hexagonal HfN (hafnium nitride) in No. 194, [0001] axis strained uniaxially by -1.5% by hybrid DFT (HSE06) → electronic DOS in a window of about ±0.2 eV centered on the Fermi energy 0.190 states/eV per atom, ΔE vs. the undeformed cell 4.682 meV/atom, uniaxial stress σ (positive in tension) -8.743 GPa
monoclinic TiPt₂Se₆ in No. 12 by MGGAC → threshold energy for strong absorption (10 per micrometer) 1.151 eV, R at 589 nm 41.83 %, n(589 nm) 4.125, extinction coefficient at 589 nm 1.450, n(193 nm) 1.598, extinction coefficient at 193 nm 1.145